Computed values

When a Bi_Hg center in AgCuHgSiSe4 [I-4, #82] (1 in every 4 substituted) is calculated with DFT-LDA (remark: doubtful: it includes the strain energy of another functional's geometry), the substitution energy E_sub is 0.95 eV.
When a BaCaIrGa(11-20) slab [R3m, #160] (4.3 Å thick) is calculated with DFT-LDA, the electron work function is 2.13 eV.
When a Ni_Li center in ilmenite-type LiNbO3 (1 in every 8 substituted) is calculated with r2SCAN+rVV10, the net μ_spin per cell is 1 μ_B and the maximum site-projected spin moment is 1.405 μ_B.
We ran HSE06 hybrid DFT on La3Rh2In3 [P-62m, #189] (remark: doubtful: it includes the strain energy of another functional's geometry) and found that its E_f is -0.77 eV per atom.
When Sb2SSeTe [P21/m, #11] is calculated with HSE06+D3, the mean atomic volume is 29.2 Å3/atom.
We ran mBEEF on Al substituting for Si (site 1 of 3) in Co2MoSi3 [R3m] (1 in 12) (remark: doubtful: it includes the strain energy of another functional's geometry) and found that its substitution energy E_sub is 0.35 eV.
When ordered In0.5Ga0.5Se [P-1, #2] is calculated with HLE16, the theoretical energy band gap is 0.69 eV.
We ran MACE-MPA-0 (machine-learned potential) on a Cr2NbMoN4(11-20) slab [P3m1, #156] (7.0 Å thick) and found that its E_surf is 1.92 J/m2.
When a Cu_S center (site 1 of 3) in ZrS3 [P21/m, #11] (1 in every 24 substituted) is calculated with DD-RSH-CAM, the theoretical E_gap (HOMO-LUMO) is 0.000 eV and the maximum site-projected spin moment is 0.089 μ_B.
We ran PET-OMAD-S (machine-learned potential) on Ga2AlNP2 [P3m1] and found that its E_f is -0.34 eV per atom.
When an Ir_Co center in Ca2CoCuN2 [Pmmm, #47] (1 in every 4 substituted) is calculated with PBE0, the theoretical max. energy gap near EF is 1.750 eV, the theoretical E_gap (HOMO-LUMO) is 1.750 eV, the net μ_spin per cell is 0.000 μ_B and the maximum site-projected spin moment is 1.763 μ_B.
We ran r2SCAN meta-GGA on a Ti_V center in V2Ir9Zn [P4/mmm, #123] (1 in every 8 substituted) and found that its substitution energy E_sub is -0.85 eV.